First-principles data

[HSE06 hybrid DFT] Ni3Ge2 (space group R-3m), (0001) surface, 6.1 Å film (remark: doubtful: it includes the strain energy of another functional's geometry): γ_surf = 1.46 J m⁻²